We ran r2SCAN on AlFe8Nb3 in P3m1, No. 156 and found that its bulk modulus is 165 GPa.

When CaMg in Pm-3m, No. 221 is calculated with r2SCAN, the bulk modulus is 27 GPa.

When GaLiN2Sr in C2/m, No. 12 is calculated with r2SCAN, the bulk modulus is 95 GPa.

We ran r2SCAN on AuPbSc in F-43m, No. 216 and found that its bulk modulus is 88 GPa.

We ran r²SCAN+rVV10 on CdO6PtSe in P-31c, No. 163 and found that its bulk modulus is 149 GPa.

When Na2Mn2S3 in C2/c is calculated with r2SCAN, the bulk modulus is 39 GPa.

We ran r2SCAN on AlGe3Ni4 in Cm, No. 8 and found that its bulk modulus is 155 GPa.

We ran r²SCAN+rVV10 on silicon pyrophosphate in P63/m, No. 176 and found that its bulk modulus is 98 GPa.